Computed values

r2SCAN meta-GGA gives tetragonal cesium azide a proportion of the positive part of the thermal expansion coefficient α at 300 K cancelled by phonons with Grüneisen parameter γ < 0, from the r2SCAN functional of 2 %, a min. directional CLTE (r2SCAN, 300 K) of 37.3 ppm/°C and a largest principal thermal expansion coefficient at 300 K calculated with r2SCAN of 51.3 ppm/°C.
r2SCAN+rVV10 gives rhombohedral Bi2Te3 (R-3m) a proportion of the positive part of the thermal expansion coefficient α at 300 K cancelled by phonons with Grüneisen parameter γ < 0, from the r2SCAN functional of 1 %.
r2SCAN+rVV10 predicts that cubic cesium telluride (Fm3̄m, no. 225) has a proportion of the positive part of the thermal expansion coefficient α at 300 K cancelled by phonons with Grüneisen parameter γ < 0, from the r2SCAN functional of 10 %.